DFT results

HSE run on Cu2Se3Si (space group Cc, monoclinic), (100) plane strained biaxially by +4.5% finished: calculated band gap = 1.08 eV